First-principles data

Calculations on the (10-10) trigonal molybdenum niobium arsenide MoNbAs2 surface in P-3m1 (14.4 Å film) with PET-MAD-S 1.6 (machine-learned potential) yield a surface energy of 1.44 J m-2.